Computed values

Task: estimate the MACE-MPA-0 (machine-learned potential) result for YGa2Cu3O6 (space group C2/m).
Answer: average volume per atom 13 A^3/atom

Q: What does v2-sregTM give for Hg4SiGe3Te4 (space group P3m1) (-0.75% biaxial strain in the (0001) plane)?
A: The average DOS within approximately ±0.4 eV of the Fermi level is 0.203 states/eV per atom.

Task: estimate the HSE result for ZnPbBi2 (space group I-42d).
Answer: calculated band gap 0.0 eV

Q: What does MACE-MPA-0 (machine-learned potential) give for K₂LiNbO₄ (space group I4̄) (remark: doubtful: it relaxed to a cell whose proportions differ from the given one's by over 8%)?
A: The E_form is -2.4 eV atom⁻¹.